According to r²SCAN+rVV10, cubic Rb2LiIrBr6 (No. 225) has a formation energy from the elements of -1.27 eV atom⁻¹.
According to r2SCAN, tetragonal TaNi3 (No. 139) has a formation energy from the elements of -0.31 eV atom⁻¹.
At the r²SCAN+D4 level, trigonal Bi3Ga2Te3Cl9 (No. 156) shows a formation energy from the elements of -0.89 eV atom⁻¹.
At the r²SCAN+rVV10 level, trigonal Cu2PtTe2I2 (No. 164) shows a formation energy from the elements of -0.27 eV atom⁻¹.
According to r²SCAN+rVV10, rhombohedral CsSiI3 (No. 160) has a formation energy from the elements of -0.81 eV atom⁻¹.
At the r²SCAN+D4 level, monoclinic RhTeI (No. 12) shows a formation energy from the elements of -0.42 eV atom⁻¹.
According to PBE, hexagonal Tb3Hf2B10 (No. 191) has a formation energy from the elements of -0.73 eV atom⁻¹.
At the r²SCAN+U level, tetragonal CrOF2 (No. 141) shows a formation energy from the elements of -2.42 eV atom⁻¹.
At the r2SCAN level, orthorhombic PdPtS2 (No. 53) shows a formation energy from the elements of -0.50 eV atom⁻¹.
At the r2SCAN level, orthorhombic La6NiSn2 (No. 71) shows a formation energy from the elements of -0.48 eV atom⁻¹.
At the r2SCAN level, rhombohedral ScMnCo3Ni (No. 160) shows a formation energy from the elements of -0.27 eV atom⁻¹.
At the r2SCAN level, tetragonal Rh3Tl4In2 (No. 140) shows a formation energy from the elements of -0.15 eV atom⁻¹.
At the PBE level, tetragonal Rh2NbSn (No. 139) shows a formation energy from the elements of -0.45 eV atom⁻¹.
According to r2SCAN, triclinic Cu3Nb4O13 (No. 2) has a formation energy from the elements of -2.17 eV atom⁻¹.
At the r²SCAN+rVV10 level, triclinic CsRb2TaTe5 (No. 1) shows a formation energy from the elements of -0.86 eV atom⁻¹.
According to r2SCAN, tetragonal ThMnCoAs2 (No. 139) has a formation energy from the elements of -0.74 eV atom⁻¹.
According to PBE, MnIr3 (Pm-3m) has a formation energy from the elements of -0.16 eV atom⁻¹.
At the HSE06 level, trigonal TlAg3S2 (No. 164) shows a formation energy from the elements of -0.18 eV atom⁻¹. In experiments on TlAg3S2 (phase not stated), the formation enthalpy is -118 kJ/mol (298 K, EMF).
At the r²SCAN+rVV10 level, Na2GeBr4 (Cmmm) shows a formation energy from the elements of -1.26 eV atom⁻¹.
According to r²SCAN+rVV10, ThCCl (C2/m) has a formation energy from the elements of -1.49 eV atom⁻¹.
According to r²SCAN+rVV10, tetragonal Mn5Co3Si2 (No. 109) has a formation energy from the elements of -0.31 eV atom⁻¹.
At the r²SCAN+rVV10 level, monoclinic Al2Te5 (No. 12) shows a formation energy from the elements of -0.38 eV atom⁻¹.
According to PBE0, CaBeH4 (I41/a) has a formation energy from the elements of -0.39 eV atom⁻¹.
At the PBE level, cubic MnPtSb (No. 216) shows a formation energy from the elements of -0.33 eV atom⁻¹.